Calculated properties

## chlorine adatom on silver (110)
r2SCAN+rVV10 results
remark: this method missed its lab check on barriers
hopping diffusion barrier in the easiest direction: 0.018 eV
hopping diffusion barrier in the second easiest direction: 0.032 eV